Computed values

1. hexagonal Ge3Si3N8 in No. 174, antimony-for-germanium substitution (Sb_Ge), on 1 of 6 sublattice sites: GGA-PBEsol (remark: doubtful: it includes the strain energy of another functional's geometry) substitutional energy 4.1 eV